Calculated properties

Calculations on Cu₂CdGeSe₂S₂ (111) (Fmm2) (outermost layer half a layer of Cd, subsurface S and, on the other side, outermost layer half a layer of Cd, subsurface Se) with r2SCAN meta-GGA yield an avg. surface energy γ_s of 0.53 J m⁻² and a mean tensile surface stress τ (in-plane average) of 0.1 N/m.
Calculations on TaW₂Mo (011) (Immm) (outermost layer Ta, subsurface W and, on the other side, outermost layer W, subsurface Mo) with r2SCAN meta-GGA yield an avg. surface energy γ_s of 3.78 J m⁻² and a mean tensile surface stress τ (in-plane average) of 3.4 N/m.
Calculations on Hg₄SeS₃ (100) (Pmn2₁) (outermost layer Hg₂SeS, subsurface Hg₂S₂ and, on the other side, outermost layer Hg₂S₂, subsurface Hg₂SeS) with r²SCAN+rVV10 yield an avg. surface energy γ_s of 0.28 J m⁻² and a mean tensile surface stress τ (in-plane average) of 0.1 N/m.
With r2SCAN meta-GGA, we obtain for Ca₃Ni₂O₇ (001) (Cmc2₁) (outermost layer 2 O, subsurface Ca and, on the other side, outermost layer 2 O, subsurface 2 Ca) an avg. surface energy γ_s of 1.12 J m⁻² and a mean tensile surface stress τ (in-plane average) of 0.3 N/m.
With r2SCAN meta-GGA, we obtain for CeNi₄Si (001) (Cmmm) (outermost layer Ni₂Si, subsurface CeNi₂ and, on the other side, outermost layer CeNi₂, subsurface Ni₂Si) an avg. surface energy γ_s of 2.01 J m⁻² and a mean tensile surface stress τ (in-plane average) of 2.6 N/m.
Calculations on the (10-10) surface of Au3In2 (P-3m1) (ending in Au over AuIn and, on the other side, ending in AuIn over AuIn) with r2SCAN meta-GGA yield an avg. surface energy γ_s of 0.78 J m⁻² and a mean tensile surface stress τ (in-plane average) of 0.9 N/m.
With r²SCAN+rVV10, we obtain for Sr₂Ag₂SbP (101̄0) (P6̄m2) (outermost layer Ag (out of AgSb), subsurface P (out of AgP) and 2 Sr and, on the other side, outermost layer Ag (out of AgP), subsurface Sb (out of AgSb) and 2 Sr) an avg. surface energy γ_s of 0.90 J m⁻² and a mean tensile surface stress τ (in-plane average) of 0.3 N/m.
With r2SCAN meta-GGA, we obtain for Y₇ScO₁₂ (110) (C2/c) (outermost layer YO₂, subsurface Y₂O₂ and, on the other side, outermost layer Y, subsurface Y₂O₃) an avg. surface energy γ_s of 1.35 J m⁻², an E_SS − E_V (filled surface states) of 0.35 eV, an energy separation of unfilled surface states below the conduction-band bottom of 0.80 eV and a mean tensile surface stress τ (in-plane average) of 0.4 N/m.